Computed values

r2SCAN+D3(BJ) run on Y6ZrO12 in R-3, neutral O vacancy (next to 3 Y and 1 Zr), 38-atom cell finished: density of states within about 0.4 eV of the Fermi level = 0.632 states/eV per atom
r²SCAN run on BaCaCu2Si2 in P-3m1, Sb substituting for Si, 1 in 8 finished: lattice constant a = 4.139 Å, lattice constant c = 9.337 Å, mean distance from the doped site to its 3 nearest neighbours = 2.543 Å, change in volume per atom = 2.433 %
LDA run on RuIr2Co2, (0001) film, about 10 Å thick (on the ordered crystal's own axes) finished: work function = 5.58 eV
HISS run on trigonal HfNiAuAl in P-3m1, (10-10) slab, 7.3 Å film finished: density of states within about 0.2 eV of the Fermi level = 0.481 states/eV per atom
MS1 run on tetragonal VSiSb in P4/nmm finished: density of states within about 0.4 eV of the Fermi level = 0.234 states/eV per atom
PBEsol run on Ga3PAs2 in Cmc21, (010) surface, 10.2 Å film finished: ionization energy = 4.90 eV
PBEsol run on hexagonal Mg4LaCu in P-62m, Ag_Mg defect (next to 2 Cu, 2 La and 8 Mg), 1 in 24 finished: substitution energy = -0.22 eV
BEEF-vdW run on HfNbN2 in Pbcm (remark: doubtful: it includes the strain energy of another functional's geometry) finished: formation energy = -1.35 eV per atom
HSE06 run on Mg4Ga2N in I41/amd, neutral N interstitial, 28-atom cell, from the pure elements (remark: doubtful: it includes the strain energy of another functional's geometry) finished: formation energy = -0.08 eV
TM run on monoclinic In2Ga2ZnCuO8 in Pm finished: calculated band gap = 0.00 eV
HSE06 run on KBa2BiO5 in Immm, (010) surface, 12.9 Å film finished: surface energy = 0.67 J/m²
r²SCAN run on tetragonal Mg6LaCu2 in P4/mmm, Au_Mg defect (site 2 of 3), 1 in 24 finished: density of states within about 0.4 eV of the Fermi level = 0.507 states/eV per atom